Calculated properties

Calculations on Po$_{2}$SSeZn$_{4}$ (space group I$\bar{4}$, #82) with PBEsol (remark: without LO-TO splitting) yield a highest optical phonon frequency at Γ of 286 cm^-1.
Calculations on CaZr2Pt2 (space group I4/mmm) with HSEsol (remark: without LO-TO splitting) yield a highest optical phonon frequency at Γ of 238 cm^-1.
Calculations on AlBr$_{4}$Cu (space group I$\bar{4}$, #82) with PBEsol (remark: without LO-TO splitting) yield a highest optical phonon frequency at Γ of 378 cm^-1.
Calculations on ordered Cd$_{0.5}$Zn$_{0.5}$S (space group Pmn2$_{1}$, #31) with r²SCAN (remark: without LO-TO splitting) yield a highest optical phonon frequency at Γ of 321 cm^-1.